First-principles data

Crystal & Symmetry & Functional & ΔE$_f$ [eV/atom] & measured \\
\hline
beta-Ga$_2$Se$_3$ & Cc & DFT (PBE) & -0.59 & Ga2Se3 (phase not stated): formation enthalpy = -406 kJ/mol, or -0.841 eV/atom (298 K, emf cell) \\
AlInGa4Se3S3 & Cm & DFT (LDA) & -0.68 & - \\
PtPdGeSi & Pmn21 & DFT (PBEsol) & -0.61 & - \\
aluminum indium gallium telluride Al$_2$InGaTe$_4$ & I222 & DFT (PBEsol) & -0.20 & - \\
intermetallic RuNiPtAl$_3$ & C2/m & PET-OMat-S (machine-learned potential) & -0.79 & - \\
wurtzite InN & P6$_3$mc & PBE+D3 & -0.09 & formation enthalpy = -4.2 kcal/mol (298 K) \\
BaGeO3 & P212121 & SevenNet-0 (machine-learned potential) & -2.34 & - \\
Al4GeO8 & C2/m & DFT (PBE) & -2.67 & - \\